* Lu6Y4Te15 (C2/m), temperature: 300, carriers: electrons, doping: 19: phonons at Γ and the response to a field (r²SCAN+D4) DC dielectric constant specified in the AMSET settings 14.4, effective polar phonon energy 20 meV
* ordered Zr1.5Ti1.5W2Se4.5S5.5 (P3, No. 143): r²SCAN+rVV10 ΔE_f -1.23 eV per atom